First-principles data

Zr5Se4 (I4/m) (-1% uniaxial strain along [110]) was studied in DFT (r2SCAN), where its volume equals 22.2 Å³/atom.